Computed values

orthorhombic Ag3SiTe4 (#31), (010) surface, t_film = 7.6 Å
functional: HSE06
computed bandgap energy: 0.00 eV

monoclinic Pb3SnSSe3 (#8), (010) surface, t_film = 8.5 Å
functional: HSE12+SOC
computed bandgap energy: 1.50 eV

BaAuZn2Ga (Fmm2)
functional: r2SCAN+D4
computed bandgap energy: 0.00 eV

Pb2TiSnO6 (P4/mmm)
functional: PBEsol
computed bandgap energy: 2.29 eV

tetragonal Al2MoO6 (#136), (100) surface, t_film = 4.5 Å
functional: HSE06
computed bandgap energy: 3.25 eV

orthorhombic Y3C (#71)
functional: HSE06
computed bandgap energy: 0.00 eV

trigonal RaCa2As2 (#164), (11-20) surface, t_film = 7.3 Å
functional: PBEsol
computed bandgap energy: 0.62 eV

Rb2Cd2SSe2 (C2/m)
functional: LDA
computed bandgap energy: 1.05 eV

LaCo2Zn5, film, in (010) orientation,, film thickness ~7 Å, plane indexed on the ordered lattice, Ga replacing the outermost Zn atoms
functional: PBEsol
computed bandgap energy: 0.00 eV

orthorhombic BaYNO (#29), (100) surface, t_film = 10.7 Å
functional: PBEsol
computed bandgap energy: 1.19 eV

orthorhombic LaPdIn4 (#63), (110) surface, t_film = 4.4 Å
functional: HSE06
computed bandgap energy: 0.00 eV

monoclinic Sr3Au4Cu2 (#12)
functional: HSE12s
computed bandgap energy: 0.00 eV

monoclinic SnSeTe (#12), (110) surface, t_film = 11.4 Å
functional: PBEsol
computed bandgap energy: 0.00 eV

rhombohedral HfV3C4 (#166), (11-20) surface, t_film = 7.5 Å
functional: r2SCAN
computed bandgap energy: 0.00 eV

ZrSnS4 (Pmn21), sheet, 1 layer
functional: LDA
computed bandgap energy: 0.19 eV

hexagonal Ti4C2AsP (#187), (11-20) surface, t_film = 7.8 Å
functional: HSE06
computed bandgap energy: 0.00 eV